r²SCAN+rVV10 run on SrIn2USe4 (P2/m) finished: E(VB) − E(VB−1) in the spin channel of the valence-band maximum = 0.00 eV
r²SCAN+rVV10 run on Cs1 Pt1 S2 (Cmcm) finished: E(VB) − E(VB−1) in the spin channel of the valence-band maximum = 0.01 eV
r²SCAN+rVV10 run on C6H10EuN3O11P2 (C2/c) finished: E(VB) − E(VB−1) in the spin channel of the valence-band maximum = 0.00 eV
r²SCAN+rVV10 run on Li2PbPaBr8 (P-1) finished: E(VB) − E(VB−1) in the spin channel of the valence-band maximum = 1.65 eV, absolute VBM↑–VBM↓ separation = 1.63 eV
r²SCAN+U run on F6 Fe1 Ra1 (C2/m) finished: E(VB) − E(VB−1) in the spin channel of the valence-band maximum = 1.15 eV, absolute VBM↑–VBM↓ separation = 0.95 eV
r²SCAN+U run on Ba4 Mn2 O7 (Cmce) finished: E(VB) − E(VB−1) in the spin channel of the valence-band maximum = 0.21 eV
r²SCAN+rVV10 run on Cs3Pd2Br7 (I4/mmm) finished: E(VB) − E(VB−1) in the spin channel of the valence-band maximum = 0.00 eV
r²SCAN+U run on Cu1 F8 Na1 Ni2 (Cmmm) finished: E(VB) − E(VB−1) in the spin channel of the valence-band maximum = 0.00 eV